formula & space group & system & method & remark & substitutional energy [eV] \\
\hline
hexagonal MoW$_{3}$S$_{8}$ & #187 & Sb replacing S (SbS) (site 2 of 4), sublattice concentration 1/24 & r2SCAN meta-GGA & doubtful: it includes the strain energy of another functional's geometry & 2.93 \\
trigonal SnTiS$_{2}$Se$_{2}$ & #156 & Ta replacing Ti (TaTi), sublattice concentration 1/4 & r2SCAN+D3(BJ) & - & 1.03 \\
rhombohedral MoWTaN$_{3}$ & #146 & Nb replacing W (NbW), 1-in-4 doping, with +0.75% equibiaxial strain parallel to (0001) & DFT (PBEsol) & doubtful: it includes the strain energy of another functional's geometry & -2.26 \\
hexagonal AlGa$_{2}$As$_{3}$ & #186 & In replacing Ga (InGa) (site 2 of 2), sublattice concentration 1/12 & DFT (PBEsol) & - & 0.29 \\
triclinic Hf$_{2}$CN & #2 & Ta replacing Hf (TaHf) (next to 2 C and 4 N), sublattice concentration 1/16 & DFT-LDA & doubtful: it includes the strain energy of another functional's geometry & 1.38 \\
tetragonal Mg$_{2}$TeSe & #115 & I replacing Te (ITe), sublattice concentration 1/8 & DFT-LDA & doubtful: it includes the strain energy of another functional's geometry & 0.58 \\
InN & - & C replacing N (CN), sublattice concentration 1/18 & r2SCAN meta-GGA & - & 3.26 \\
rhombohedral Zn$_{5}$Mg$_{2}$O$_{7}$ & #160 & Ag replacing Zn (AgZn) (site 5 of 5), sublattice concentration 1/15 & DFT (PBE) & - & 3.75 \\
tetragonal W$_{2}$B & #140 & Ti replacing W (TiW), 1-in-16 doping, with -2% equibiaxial strain parallel to (001) & PET-OMat-S (machine-learned potential) & - & -1.06 \\
tetragonal Si$_{2}$GeSn & #115 & Sb replacing Si (SbSi), sublattice concentration 1/16 & DFT (PBEsol) & doubtful: it includes the strain energy of another functional's geometry & 0.53 \\
hexagonal ZnMgO$_{2}$ & #187 & Cl replacing O (ClO) (next to 3 Mg and 2 Zn), sublattice concentration 1/16 & DFT (PBEsol) & - & 4.28 \\
HfGeO4 & Cmmm & In substituting for Ge, 1 in 4 & AM05 & doubtful: it includes the strain energy of another functional's geometry & 1.71 \\
tetragonal MgC$_{2}$ & #139 & B replacing C (BC), sublattice concentration 1/16 & DFT (PBE) & - & 1.81 \\
trigonal Al$_{2}$Ga$_{3}$In$_{3}$As$_{8}$ & #156 & Si replacing Ga (SiGa) (site 2 of 3), sublattice concentration 1/9 & PET-OMat-S+D3(BJ) (machine-learned potential) & - & 1.03 \\
Ti3Ta3Al2C4 & P3m1 & Zr substituting for Ti (site 3 of 3), 1 in 12 & r2SCAN meta-GGA & - & 0.33 \\
cubic Ni$_{5}$Hf & #216 & Au replacing Ni (AuNi) (16-fold site), sublattice concentration 1/20 & DFT (PBEsol) & - & -0.73 \\
rhombohedral Al$_{2}$YLaO$_{6}$ & #155 & Zr replacing Y (ZrY), sublattice concentration 1/4 & r2SCAN meta-GGA & - & 3.56 \\
trigonal Al$_{4}$TeSe$_{2}$S & #156 & I replacing Se (ISe) (site 2 of 2), sublattice concentration 1/8 & r2SCAN+D3(BJ) & doubtful: it includes the strain energy of another functional's geometry & 1.38 \\
hexagonal Al$_{2}$ScN$_{3}$ & #186 & Fe replacing Sc (FeSc), sublattice concentration 1/6 & r2SCAN meta-GGA & doubtful: it includes the strain energy of another functional's geometry & 3.32 \\
cubic Si$_{4}$GeC$_{3}$ & #215 & Al replacing Si (AlSi), sublattice concentration 1/16 & PET-OMat-S (machine-learned potential) & - & 0.20 \\
rhombohedral NbZrC$_{2}$ & #166 & W replacing Nb (WNb), sublattice concentration 1/7 & DFT-LDA & doubtful: it includes the strain energy of another functional's geometry & 1.23 \\
GeSi3C3Sn & P3m1 & Al substituting for Si (next to 1 C), 1 in 12 & DFT (PBE) & doubtful & -0.30 \\
Al2PAs & Cm & Zn substituting for Al (next to 1 As and 3 P), under -3.6% of biaxial strain in the (11-20) plane ({110} on the underlying cubic axes), 1 in 18 & DFT (PBE) & doubtful: it includes the strain energy of another functional's geometry & 1.26 \\
trigonal PtSnSe$_{4}$ & #164 & Bi replacing Se (BiSe) (next to 3 Sn), sublattice concentration 1/16 & rSCAN & doubtful: it includes the strain energy of another functional's geometry & 1.67 \\
half-Heusler BiCuMg & - & Sn replacing Bi (SnBi), sublattice concentration 1/8 & DFT (PBE) & doubtful & -0.10 \\
rhombohedral Cu$_{3}$InO$_{2}$ & #166 & Cd replacing In (CdIn), sublattice concentration 1/4 & PW91 & doubtful: it includes the strain energy of another functional's geometry & 0.38 \\
beta-GaN & - & Si replacing Ga (SiGa), sublattice concentration 1/16 & revPBE+D3(BJ) & doubtful: it includes the strain energy of another functional's geometry & 0.00 \\
Y3In2N5 & R-3m & Cd substituting for In, 1 in 6 & DFT (PBE) & - & 1.49 \\
chalcopyrite InCuSe$_{2}$ & - & Hg replacing In (HgIn), sublattice concentration 1/8 & DFT-LDA & doubtful: it includes the strain energy of another functional's geometry & 0.91 \\
rhombohedral PbB$_{2}$GeO$_{6}$ & #148 & In replacing Pb (InPb), sublattice concentration 1/4 & MACE-MPA-0 (machine-learned potential) & - & 0.83 \\
RbKTiCl6 & F-43m & V substituting for Ti, 1 in 4 & WC & doubtful: it includes the strain energy of another functional's geometry & 2.40 \\
HgZn2SeTe2 & Cm & Al substituting for Hg, under +4.5% of biaxial strain in the (10-10) plane (on the ordered crystal's own axes), 1 in 4 & PET-OMat-S (machine-learned potential) & - & -0.65 \\